Simulation summary

Within r2SCAN+rVV10, RbTl₂MnS₄ in I4̄2m is found to have a total magnetic moment per atom of 0.00 Bohr magnetons per atom.

Within r2SCAN+rVV10, La₇IrI₁₂ in R3̄ is found to have a total magnetic moment per atom of 0.00 Bohr magnetons per atom.